compound, case, theory, remark, result
"a-InGaZnO4 (low density, 5.53 g/cc)", "O atom (bonded to 1 In, 1 Ga and 2 Zn; 2.80 Å from the defect) at an O vacancy holding one H (charge +1; as H on metal; the missing O was bonded to 1 Ga and 3 Zn; nearest metals Ga at 1.9 Å, Zn at 2.1 Å, Zn at 2.7 Å, Zn at 3.3 Å and Zn at 3.4 Å)", r²SCAN, "not checked against measurements; a learned potential made the glass; without the cell's charged background, about 0.2 eV higher per unit of positive charge; with the core hole its sign may differ", "O 1s binding energy shift in the initial-state approximation, relative to the O mean in the pristine film 0.78 eV; change in the atom's initial-state O 1s binding energy on introducing the defect 0.02 eV"
"OH-terminated a-SiO2, 4.1 OH/nm²", "etch step (*O)3Si(OH) + HF(g) → (*O)3SiF + H2O(g) (HF replacing OH), at a site where one Si atom starts bonded to O at 1.59, O at 1.61, O at 1.64, O at 1.65 Å, 1.45 nm² cell", ωB97M-V//r2SCAN+rVV10, "not checked against measurements; one patch of a glass that a learned potential made; one site of one small amorphous model; the surface is metastable, as it has a lower form", "ΔE_ads before reaction (negative if bound) -0.62 eV; reaction energy from the separated reactants to the separated products -0.17 eV; reaction energy ΔE = E(separated products) − E(separated reactants), best site found -0.29 eV; reaction energy with products still adsorbed, relative to the separated reactants -0.81 eV; ΔE_des of the gaseous product 0.64 eV"
isolated slab with 4 metal-atom layers built from bulk ferroelectric Pca21 HfO2 in the (101) orientation, "polar axis c, with 3 H2O taken up on each face and 1 × (H⁺ taken off on the positive face and H⁺ added on the negative face) per 36 Å² cell", r2SCAN on r2SCAN+rVV10 geometries, not checked against measurements, "surface energy γ (mean of both faces, relative to the crystal and free H2O at 0 K) -0.15 J m⁻²; energy with respect to the bulk monoclinic (P21/c) phase and isolated H2O at 0 K -23.1 meV per cation; ΔE_bulk of the parent phase relative to the m-phase (P21/c) 61.7 meV per cation; total adsorption energy E_ads of H2O per cell, referenced to the clean film (negative = exothermic) -9.520 eV"
O(2×1)/Mo(110) with threefold-hollow adsorption at θ_O = 0.5, "surface O atom (bonded to 3 Mo, and to Mg of the adsorbate; 0.1 Å above the adsorbate-free surface's top heavy atom; one of 2 alike) beside intact adsorbed MgCp2, coverage 0.89 per nm²", PBEsol ΔSCF on r2SCAN+rVV10 geometries, "its lab check passed, but had no case like this; partly dissociated, with a bond stretched by over 18%", "O 1s BE (vs. E_F, one-point calibration to experiment) 530.65 eV"
the reaction cyclo[C(C(CH2)2)CHCHC(CH3)CHCH]* + O* → cyclo[C(C(CH2)2)CCHC(CH3)CHCH]* + OH* on Ru(10-15), -, harmonic transition-state theory on rev-vdW-DF2, this method missed its lab check on barriers, "lg(k_f/s⁻¹) at 200 °C, site-normalised, unit coverages -5.1; lg(k_f/s⁻¹) at 300 °C, site-normalised, unit coverages -2.0; lg(k_f/s⁻¹) at 400 °C, site-normalised, unit coverages 0.1; log10(k_rev/s⁻¹) at 300 °C, per site at unit coverages -0.1"